DFT results

crystal; system; method; O-Si distance in the transition state (breaking bond) [Å]; magnitude of the transition state's imaginary frequency (rigid slab) [cm-1]; net Bader charge on the adsorbate in the transition state [e]; zero-point correction to the forward barrier [eV]
SiOC(CH₃)(CHC(CH₃)(O))* → acac* + Si* on the Pt(111) surface; acac: acetylacetonate; rev-vdW-DF2; 2.33; 54; 1.08; -0.03